ordered In0.25Ga0.75Se in #6 / HSE06+D3(BJ) (remark: doubtful: it includes the strain energy of another functional's geometry) / alloy formation enthalpy from the R3m parent compounds InSe and GaSe 15.66 meV/atom